First-principles data

Nb12WO33 in C2 (under biaxial strain of -0.5% in the (100) plane) was studied in HSE06 hybrid DFT, where its computed lowest direct band-gap energy E_dir equals 3.683 eV, its E_strain equals 0.570 meV atom⁻¹ and its mean biaxial stress (tension positive) equals -1.309 GPa. BeMnS2 in I-42d (P = 3 GPa) was studied in r2SCAN meta-GGA, where its lattice constant a equals 5.238 angstrom, its c-axis lattice parameter equals 9.871 angstrom, its mass per unit volume equals 3.141 g/cm³, its average nearest-neighbour interatomic distance equals 2.166 angstrom, its minimum first-shell distance around S equals 2.099 angstrom and its maximum distance from S to its first-shell neighbors equals 2.368 angstrom. GaAsO4 (gallium arsenate) in P21/c was studied in PBEsol0, where its computed lowest direct band-gap energy E_dir equals 3.727 eV. MoTi4N5 in I4/mmm was studied in HSE06 hybrid DFT, where its electronic density of states near the Fermi level (within about 0.2 eV) equals 0.315 states/eV per atom, its Hill shear modulus equals 177.6 GPa, its VRH-averaged elastic modulus E equals 450.4 GPa, its elastic constant C11 equals 599.6 GPa, its elastic constant C12 equals 252.6 GPa and its elastic constant C13 equals 139.9 GPa. MgScAlTe4 in I-4 was studied in DFT (PBEsol), where its directionally averaged hole effective mass (harmonic mean) equals 0.990 m0, its Hill shear modulus equals 9.70 GPa, its VRH-averaged elastic modulus E equals 25.69 GPa, its elastic constant C11 equals 35.46 GPa and its elastic constant C12 equals 23.66 GPa. CsCl-type TiCo was studied in PBEsol+DMFT, where its maximum long-time d-shell magnetic moment in the paramagnetic phase equals 0.483 μ_B, its largest instantaneous d-shell moment m_inst equals 1.626 μ_B and its quasiparticle mass enhancement equals 1.699. Within PET-MAD-S 1.6 (machine-learned potential), RbIF in I4/mmm is found to have a Hill shear modulus of 7.05 GPa, a VRH-averaged elastic modulus E of 19.02 GPa, an elastic constant C11 of 32.35 GPa, an elastic constant C12 of 8.14 GPa, an elastic constant C13 of 13.04 GPa and an elastic constant C33 of 70.71 GPa. Within MACE-MPA-0 (machine-learned potential), Ir4NiCu5 in P3m1 is found to have a bulk modulus K of 217 GPa.